Computed values

* a-In-Zn-O (cation ratio In:Zn = 1:3), O atom (neighbours Zn at 2.03 Å (which has 5 O), In at 2.04 Å (5 O), Zn at 2.05 Å (4 O), Zn at 2.11 Å (4 O); 2.87 Å from the defect) at interstitial H (charge -1; as H on metal; nearest metals Zn at 1.7 Å, Zn at 1.8 Å, In at 2.7 Å, Zn at 2.7 Å and Zn at 2.9 Å): HSE06 on r²SCAN geometries (remark: such values missed their lab check; a learned potential made the glass; usually not the lowest form at this charge; the sign means little, as η is near 1) ¹⁷O quadrupole coupling C_Q (eQV_zz/h) 2.31 MHz, quadrupolar asymmetry 1
* amorphous InGaZnO4 of low density (5.53 g/cm³), O atom (bonded to 1 Ga and 3 Zn at 1.96 to 2.11 Å), defect-free, quenched sample 3: LAK on r²SCAN geometries (remark: such values missed their lab check; a learned potential made the glass) ¹⁷O quadrupole coupling C_Q (eQV_zz/h) 1.65 MHz
* a-In-Zn-O (cation ratio In:Zn = 1:2), O atom (bonded to 3 In and 1 Zn; 2.57 Å from the defect) at interstitial H (charge +1; as a hydroxyl; nearest metals Zn at 2.5 Å, Zn at 2.5 Å, In at 2.7 Å, In at 2.9 Å and Zn at 3.1 Å): LAK on r²SCAN geometries (remark: such values missed their lab check; a learned potential made the glass; includes a lasting rearrangement of the glass) ¹⁷O quadrupole coupling C_Q (eQV_zz/h) 0.84 MHz
* amorphous phase of In-Ga-Zn-O with 2:1:1 cation stoichiometry, O atom (bonded to 3 In and 1 Ga at 1.86 to 2.44 Å), melt-quench model no. 3, without defects: LAK on r²SCAN geometries (remark: such values missed their lab check; a learned potential made the glass) ¹⁷O quadrupole coupling C_Q (eQV_zz/h) -2.05 MHz